DFT results

DD-PBE0 on HSE06 geometries run on wurtzite GaN, Mn-Zn pair (Mn(Ga)–Zn(Ga)), charge -1, spin 2, about Cs symmetry, nucleus: Ga with 4 N at 1.93 to 1.95 Å, 3.21 Å from the atom with the most spin, mean of 2 alike finished: quadrupole coupling eQVzz/h of ⁶⁹Ga = -4.41 MHz, net spin on the atom (in its Voronoi cell) = 0.010 electrons
r2SCAN on HSE06 geometries run on monoclinic Ga2O3, C-Ca pair (C(O)–Ca(Ga)), charge 0, spin 1/2, on the O site with 3 Ga at a mean 1.91 Å and the Ga site with 6 O at a mean 2.00 Å, about C1 symmetry, nucleus: Ga with 5 O at 1.99 to 2.08 Å and 1 C at 2.06 Å, 2.06 Å from the atom with the most spin finished: quadrupole coupling eQVzz/h of ⁶⁹Ga = -26.8 MHz, net spin on the atom (in its Voronoi cell) = 0.003 electrons